Calculated properties

Task: estimate the rev-vdW-DF2//r2SCAN+rVV10 result for the reaction O-Hf(C5H5)(NMe2)2* + H → O-Hf(C5H5)(NMe2)(NMeCH2)* + H2 (hydrogen abstraction by a radical; following O-H* + HfCp(NMe2)3 → O-Hf(C5H5)(NMe2)2* + HNMe2; the grafted Hf is bonded to one O of the surface) on α-cristobalite SiO2(101) with 4.9 single silanols per nm² (1.63 nm² cell) (remark: not checked against measurements).
Answer: activation barrier (from the adsorbed state) -0.03 eV, transition-state energy (relative to the separated reactants) -0.15 eV, reverse barrier (from the adsorbed products) 0.70 eV and overall barrier (largest rise from any state to a later one, desorption included) 0.05 eV